First-principles data

Calculations on BaIn$_4$O$_8$Sr in #6 with HISS+SOC yield a volume of 14.9 Å³/atom.
With r²SCAN, we obtain for Be2SnZn2Te5 in Imm2 a mean electron mass of 0.55 m_e.
With WC, we obtain for As$_2$CaLi$_2$Sr in #164 a computed band gap of 0.99 eV.
Calculations on AgAl$_4$ in #87 with GGA-PBEsol yield a volume of 16.4 Å³/atom.
With HSE, we obtain for InN$_6$Y$_5$ in #10 (+0.8% isotropic strain within the (010) plane) (remark: without LO-TO splitting) a top optical phonon of 585 cm-1.
With GGA-PBEsol, we obtain for CNbW in #164 a bulk modulus of 278 GPa.
With optB88-vdW, we obtain for MgNbZn$_2$ in #123 (lattice fixed to that of NbZn$_2$Al) a computed band gap of 0.00 eV.
Calculations on RuSnTiZn in #119 with PET-OMAD-S (machine-learned potential) (remark: without LO-TO splitting) yield a top optical phonon of 249 cm-1.
With r²SCAN, we obtain for Ni7Zn in Fm-3m an energy of formation of -0.05 eV/atom.
With HSE12s, we obtain for H$_6$LiNa$_2$Rh in #164 a computed band gap of 3.99 eV.
In experiments on unstrained Ni3Mn (Pm-3m), the ordered moment is 3.2 μB (for Mn, ordered alloy). With HSE, we obtain for L12 Ni3Mn in Pm-3m (on the lattice of Ni3Pd) a density of states within about 0.2 eV of the Fermi level of 0.366 states/eV per atom, a spin polarisation near the Fermi level of -47.29 % and a largest spin moment on one atom of 4.072 μB.
With HSE12s, we obtain for Sn2CSi in P-6m2 a volume of 21.2 Å³/atom.
With HSE, we obtain for LaAu4Pd in F-43m a Poisson's ratio (Hill average) of 0.356, a longitudinal speed of sound in a polycrystal of 3.459 km/s, a transverse speed of sound in a polycrystal of 1.635 km/s and an elastic Debye temperature of 201.7 K.
With LC-ωPBE, we obtain for Cd$_3$N$_4$W in #121 a computed band gap of 7.16 eV.
As measured, unstrained Si (Fd-3m) has a thermal conductivity of 156 W/(m K) (300 K, bulk). As measured, unstrained Si (diamond cubic, Fd-3m) has a thermal conductivity of 150 W/(m K) (300 K). As measured, unstrained Si (diamond, Fd-3m) has a thermal conductivity of 1.5 W/(cm K). Calculations on hexagonal diamond Si in P63/mmc (+3% biaxial strain in the (10-10) plane) with r²SCAN yield a lowest optical phonon at the zone centre (negative if imaginary) of 119.0 cm⁻¹, a mean lattice thermal conductivity at 300 K of 109.5 W/(m K), a lattice thermal conductivity across the c axis at 300 K of 114.2 W/(m K), a lattice thermal conductivity along the c axis at 300 K of 100.1 W/(m K) and a mean lattice thermal conductivity at 300 K with a single isotope of each element of 117.9 W/(m K).
Calculations on HfNiP in #187 (+2.4% equibiaxial strain in (0001), other strain components zero) with GGA-PBEsol yield a computed band gap of 0.00 eV.